With PBEsol on HSE06 geometries, we obtain for a substitutional C impurity next to the H interstitial in elemental silicon (charge 0, spin 1/2, about C3v symmetry, nucleus: Si with 4 Si at 2.31 to 2.35 Å, 2.31 Å from the atom with the most spin, mean of 3 alike) an atomic spin population (Voronoi partitioning) of 0.021 electrons.